## α-magnesium hydride, In_Mg, on 1 of 16 sublattice sites
mBJ results
net μ_spin per cell: 0.999 μB
largest on-site spin moment: 0.369 μB

## AlInSc₃N₅ in Imm2, No. 44, neutral V_Sc (site 3 of 3), periodic cell with 30 atoms
DFT-PBEsol results
remark: doubtful
net μ_spin per cell: 0.258 μB
largest on-site spin moment: 0.102 μB

## Na₆PBi in P-6m2, No. 187, neutral V_Na (3-fold site), periodic cell with 24 atoms
mBJ results
remark: doubtful
net μ_spin per cell: 1 μB

## Al₅GaP₃As₃ in P3m1, No. 156, neutral Pᵢ, periodic cell with 48 atoms
DFT-PBEsol results
remark: doubtful: two programs disagree under PBEsol
net μ_spin per cell: 0.996 μB

## Hf₃S₅Se in P3m1, No. 156, Ta_Hf (site 3 of 3), on 1 of 12 sublattice sites
rev-vdW-DF2 results
remark: doubtful
net μ_spin per cell: 0.108 μB
largest on-site spin moment: 0.039 μB

## Cu₂CsI₃ in Cmcm, No. 63, Te_I (5-fold site), on 1 of 12 sublattice sites
r2SCAN+D3(BJ) results
net μ_spin per cell: 1 μB
largest on-site spin moment: 0.177 μB

## Co₄YB in P6/mmm, No. 191, Hf_Y (20-fold site), on 1 of 6 sublattice sites
DFT-PBEsol results
remark: doubtful
net μ_spin per cell: 17.95 μB

## TeSe₅ in P1, No. 1, neutral Hᵢ, periodic cell with 36 atoms
PBE+D3(BJ) results
remark: doubtful: the moment doesn't fit the electron count, so bands are partly filled on this k-mesh
net μ_spin per cell: 0.749 μB
largest on-site spin moment: 0.153 μB

## ordered Ge₀.₇₅Si₀.₂₅O₂ in P2, No. 3, In_Ge (site 1 of 3), on 1 of 6 sublattice sites
mBJ results
net μ_spin per cell: 1 μB
largest on-site spin moment: 0.389 μB

## WMoO6 in P4cc, Nb substituting for W, 1 in 4
DFT-r2SCAN results
remark: doubtful: the moment doesn't fit the electron count, so bands are partly filled on this k-mesh
net μ_spin per cell: 0.556 μB
largest on-site spin moment: 0.071 μB

## cotunnite-type CaH2 in Pnma, Lu substituting for Ca, 1 in 8
PW91 results
remark: doubtful
net μ_spin per cell: 0.137 μB
largest on-site spin moment: 0.014 μB

## Nb2O5, neutral O vacancy (site 4 of 5) in a sheet, 28-atom cell
DFT-PBEsol results
remark: doubtful: the moment doesn't fit the electron count, so bands are partly filled on this k-mesh
net μ_spin per cell: 1.556 μB
largest on-site spin moment: 0.511 μB

## ZnMg₂O₃ in P-3m1, No. 164, neutral V_Mg, periodic cell with 24 atoms
DFT-PBE results
net μ_spin per cell: 2.001 μB
largest on-site spin moment: 0.244 μB

## ordered Zn₀.₅Cd₀.₅Te in P-4m2, No. 115, Bi_Cd, x_Bi = 25%
DFT (LDA) results
remark: doubtful
net μ_spin per cell: 0.345 μB
largest on-site spin moment: 0.166 μB

## In4P3As in Amm2, neutral In vacancy (next to 1 As and 3 P), 32-atom cell
r2SCAN+rVV10 results
remark: doubtful: the moment doesn't fit the electron count, so bands are partly filled on this k-mesh
net μ_spin per cell: 1.339 μB
largest on-site spin moment: 0.177 μB

## PtO in P42/mmc, Au substituting for Pt, 1 in 16
DFT-PBEsol results
remark: doubtful
net μ_spin per cell: 0.197 μB
largest on-site spin moment: 0.057 μB

## MoSSe, As_S in a sheet, x_As = 25%
DFT-PBEsol results
remark: doubtful
net μ_spin per cell: 0.479 μB
largest on-site spin moment: 0.084 μB

## GaCrO₃ in R3c, No. 161, neutral V_O, periodic cell with 40 atoms
DFT-r2SCAN results
net μ_spin per cell: 24 μB
largest on-site spin moment: 2.989 μB

## Mg2CdZnO4 in P4mm, Au substituting for Zn, 1 in 4
vdW-DF results
remark: doubtful
net μ_spin per cell: 0.234 μB
largest on-site spin moment: 0.093 μB

## Li₄H₃ZnN₃ in Imm2, No. 44, C_N (site 1 of 2), x_C = 16.7%
DFT-r2SCAN results
net μ_spin per cell: 1 μB
largest on-site spin moment: 0.150 μB

## PbGeC₂ in P3m1, No. 156, neutral V_Ge (site 2 of 2), periodic cell with 32 atoms
DFT-r2SCAN results
remark: doubtful: the moment doesn't fit the electron count, so bands are partly filled on this k-mesh
net μ_spin per cell: 0.763 μB
largest on-site spin moment: 0.119 μB

## Ge₂Sn₃SiN₈ in Pm, No. 6, C_N (site 3 of 8), x_C = 6.25%
DFT-PBE results
net μ_spin per cell: 0.999 μB
largest on-site spin moment: 0.383 μB

## α-lithium gallium oxide, N_O, on 1 of 14 sublattice sites
DFT-PBEsol results
net μ_spin per cell: 0.999 μB
largest on-site spin moment: 0.457 μB

## ordered Li₃Sb₀.₅As₀.₅ in R-3m, No. 166, neutral V_Sb, periodic cell with 32 atoms
AM05 results
remark: doubtful: the moment doesn't fit the electron count, so bands are partly filled on this k-mesh
net μ_spin per cell: 0.753 μB
largest on-site spin moment: 0.055 μB